Simulation summary

* fluorinated (-111) facet of m-HfO2 (θ_F = 18.3 nm⁻²), surface Hf atom (bonded to 4 F and 4 O; 2.3 Å below the adsorbate-free surface's top heavy atom) beside intact adsorbed MeOH, adsorption density 0.76 nm⁻²: PBEsol ΔSCF on r²SCAN+rVV10 geometries (remark: its lab check passed, but had no case like this; the surface is metastable, as it has a lower form; a bond of the surface opens; less sure for a transition metal in a compound) binding energy offset of the hafnium 4f7/2 photoemission peak from the substrate's own peak 1.03 eV
* α-cristobalite SiO2(101) with 4.9 single silanols per nm², Hf atom (in C2H8HfInO3; bonded to 3 O, and to 2 O of the surface) of the adsorbed product of the step Hf-O-H* + InMe3 → Hf-O-InMe2* + CH4 (earlier: HfCl4 binds at O-H and loses Cl as HCl, then H2O replaces the grafted group's Cl with OH, releasing HCl (three times)), coverage 0.61 per nm²: r²SCAN ΔSCF on r²SCAN+rVV10 geometries (remark: not checked against measurements; the product may have lower forms; less sure for a transition metal in a compound) Hf 4f7/2 chemical shift referenced to the hafnium atom bonded to 4 Cl in the free HfCl4 molecule -1.79 eV, initial-state contribution to the Hf 4f7/2 core-level shift relative to Hf bonded to 4 Cl in gas-phase HfCl4 -1.45 eV, final-state contribution to the Hf 4f7/2 core-level shift relative to Hf bonded to 4 Cl in gas-phase HfCl4 -0.34 eV